Computed values

Rh2CuAl3 (P4/mmm), (110) surface, 8.3 Å film by HSE06 => DOS within ~0.2 eV of E_F 0.369 states/eV per atom
TlNaS3 (Cm), neutral sodium-site vacancy (VNa), 30-atom cell, from the pure elements by HSE06 (remark: doubtful: it includes the strain energy of another functional's geometry) => defect formation enthalpy ΔH_f 2.72 eV
InZn3Ca4 (100) surface (I4/mmm), 5.2 Å film by r²SCAN+D3(BJ)-ATM => work function φ 2.96 eV
ordered K2.5Li0.5Sb (R-3m), zinc on the lithium site (ZnLi), 1 in 4 by r²SCAN+rVV10 (remark: doubtful) => substitution energy 1.14 eV
AuLiS2 (100) surface (C2/m), 13.4 Å film by r2SCAN => electron affinity 5.53 eV
V3Cu (Cmmm), (010) surface, 5.8 Å film by HISS (remark: doubtful: it includes the strain energy of another functional's geometry) => E_surf 2.55 J m⁻²
Au4Pd3 (Immm) by r2SCAN => DOS within ~0.4 eV of E_F 0.613 states/eV per atom
SnSrS2 (010) surface (P21/m), 4.1 Å film by r2SCAN (remark: doubtful: it includes the strain energy of another functional's geometry) => E_surf 0.43 J m⁻²
Ag10AuPt (Cm) by PBEsol => DOS within ~0.4 eV of E_F 0.294 states/eV per atom, ΔE_mix vs. Amm2 AuAg5 and Amm2 PtAg5 -4.348 meV/atom
Cd3Hg3Zn2Se8 (Cmm2), neutral Se vacancy (next to 3 Hg and 1 Zn), 32-atom cell by r²SCAN+D3(BJ) => calculated largest E_g near the Fermi energy 0.858 eV, calculated energy of the lowest unoccupied state relative to the highest occupied state 0.858 eV
Pb2Sn2Au2Sr3 (Cm) by PBEsol => D_calc 8.403 g/cc, average nearest-neighbour interatomic distance 2.949 Å, cell parameter a 11.58 Å, b 4.919 Å, unit cell dimension c 9.430 Å, β angle of the conventional unit cell 105.7 °
ZrPtSi2 (P21/m), neutral Pt vacancy, 32-atom cell by r2SCAN => DOS within ~0.4 eV of E_F 0.271 states/eV per atom